DFT results

Task: estimate the r2SCAN result for LiInK2TeSe in I212121.
Answer: conduction-band effective mass 0.33 m_e

Task: estimate the vdW-DF-C09 result for Zn2SrP2 in P-3m1 (at 6 GPa).
Answer: conduction-band effective mass 0.32 m_e